At the r2SCAN+rVV10 level, amorphous silicon boron oxynitride (B/(Si+B) = 0.21, N/(N+O) = 0.29) (remark: a learned potential made the glass) shows a harmonic heat capacity (100 K) of 0.235 J/(g K), a harmonic heat capacity (150 K) of 0.388 J/(g K), a harmonic heat capacity (200 K) of 0.523 J/(g K), a harmonic heat capacity (250 K) of 0.641 J/(g K), a harmonic heat capacity (300 K) of 0.742 J/(g K) and a harmonic heat capacity (400 K) of 0.898 J/(g K). According to r²SCAN, Li_i in a-Al–Mg–O (28.6 at.% Al, 14.3 at.% Mg and 57.1 at.% O) (site average, Fermi energy at the valence-band edge, relative to body-centred cubic lithium) (remark: the same calculation in HSE06 failed its lab check; a learned potential made the glass) has a formation energy (charge +1) of -3.49 eV and a formation energy (charge 0) of 0.68 eV.